Calculated properties

CdI4Pb (R-3m) by r2SCAN+rVV10 -> effective mass of electrons 0.45 m₀
PbSe, sheet, -2% biaxial strain in its plane by LAK (remark: doubtful) -> effective mass of electrons 0.14 m₀